Computed values

## tungsten carbide (WC) in P6̄m2, no. 187, self-supporting film (orientation (112̄0), thickness 0.73 nm), 5-atomic-layer-thick film
PBEsol on rescaled r2SCAN geometries results
remark: not checked against measurements
energy ΔE above the bulk crystalline phase (T = 0 K): 0.738 eV per atom
energy relative to bulk, normalised to the nominal surface area (T = 0 K): 4.16 J/m²

## lutetium-doped wurtzite AlN (33.3% of cation sites), (0001) epitaxial film, biaxial strain of -3%, alloy modelled by one Al₃₂Lu₁₆N₄₈ SQS, spatially uniform P reversal passing through hexagonal BN-like layers
LDA results
remark: the same calculation in r2SCAN+rVV10 missed its lab check; real films switch at far lower fields
intrinsic E_c from the steepest slope of the path (forward): 49.4 MV/cm
intrinsic switching field from the maximum slope of the energy path, backward: 47.5 MV/cm

## MoSi2 in I4/mmm, Cu migration by the vacancy mechanism, on Si's site, paired with a vacancy of Si
optB86b-vdW on r2SCAN geometries results
remark: not checked against measurements; a lower, disordered structure isn't counted; activation energies built on it missed their lab check
activation energy for migration within the (001) plane: 0.32 eV
upper-bound activation energy for migration in three dimensions: 1.63 eV
highest transition-state energy among the impurity hops, referenced to the ground-state impurity–vacancy complex: 0.32 eV

## amorphous gallium zinc oxide with an atomic Ga:Zn ratio of 1:1, O atom (bonded to 3 Ga; 3.08 Å from the defect) at an O vacancy holding two H (charge 0; as two H on metals; the missing O was bonded to 2 Ga and 1 Zn; nearest metals Ga at 1.8 Å, Zn at 1.9 Å, Ga at 2.2 Å, Zn at 3.2 Å and Ga at 3.2 Å)
r2SCAN results
remark: such values missed their lab check; a learned potential made the glass
oxygen-17 quadrupolar coupling C_Q: 5.69 MHz
EFG tensor asymmetry: 0.35

## argutite (germanium dioxide), Va_O–N_O, charge +2, spin 1/2, about C2v symmetry, nucleus: O with 3 Ge at 1.88 to 1.92 Å, 2.58 Å from the atom with the most spin, mean of 4 alike
DD-PBE0 on HSE06 geometries results
isotropic part of the ¹⁷O hyperfine tensor: -7.26 MHz
¹⁷O anisotropic hfi parameter (A∥ − a)/2: -4.84 MHz
nuclear quadrupole coupling constant of ¹⁷O: 7.68 MHz
atomic spin population (Voronoi partitioning): 0.023 electrons

## hydroxylated anatase TiO2(001), with 4.7 terminal OH per nm², surface O atom (bonded to H and Ti, and to Ti of the adsorbate; 0.3 Å above the adsorbate-free surface's top heavy atom) beside the adsorbed product of the step O-H* + O-Ti(NMe2)3* → (O)2Ti(NMe2)2* + HNMe2 (earlier: Ti(NMe2)4 binds at O-H and loses NMe2 as HNMe2), coverage 0.78 per nm²
r2SCAN on r2SCAN+rVV10 geometries results
remark: the real surface's full reconstruction is left out; the product may have lower forms
initial-state Bader charge of O (no core hole): -1.24 e
net Bader charge of the core-ionized oxygen atom, core-hole charge included: -0.78 e

## dissociative electron ionisation of an isolated SbClBr₂ molecule giving neutral SbBr₂, Cl⁺ and 2 outgoing electrons
CCSD(T)//ωB97X-D3(BJ) results
remark: not checked against measurements
thermochemical threshold at 0 K: 16.18 eV

## HCl* + * → Cl* + H* on Al/Ir-terminated IrAl(110), with * a surface site
harmonic transition-state theory on optB88-vdW//rev-vdW-DF2 results
remark: the same calculation in rev-vdW-DF2 missed its lab check on barriers; the saddle is mainly another motion than the bond's breaking
log10(k_f/s⁻¹) at 200 °C: 11.4
log10(k_f/s⁻¹) at 300 °C: 11.5
log10(k_f/s⁻¹) at 400 °C: 11.6
log10 of the reverse reaction rate per site in s⁻¹ at unit coverages and 300 °C: 0.5
log₁₀ of the surface reaction probability per collision from the gas phase at 300 °C: -0.3